Simulation summary

- Ruddlesden-Popper-type Ca₄Ti₃O₁₀, (001) film at +2% biaxial strain, space group Pc: r2SCAN+rVV10 (remark: not checked against measurements; the Ruddlesden-Popper cell can't hold tilts that may lower it) normalised weight w_O at the valence band edge 0.96, Ti contribution to the conduction band minimum 0.91, O contribution to the conduction band minimum 0.06
- anatase TiO2 with 1 S for O in 16 formula units, stress-free, space group P1: r2SCAN+rVV10 (remark: not checked against measurements; functionals give different space groups) normalised weight w_O at the valence band edge 0.52, normalised weight w_S at the valence band edge 0.30, normalised weight w_Ti at the valence band edge 0.18, Ti contribution to the conduction band minimum 0.98
- SrZrO₃ perovskite (2 Y_Sr + 1 Sr vacancy per 8 f.u.), lowest-energy configuration found, zero stress, space group Pm: r2SCAN+rVV10 (remark: not checked against measurements) normalised weight w_O at the valence band edge 0.95, Zr contribution to the conduction band minimum 0.81, O contribution to the conduction band minimum 0.09, Sr contribution to the conduction band minimum 0.08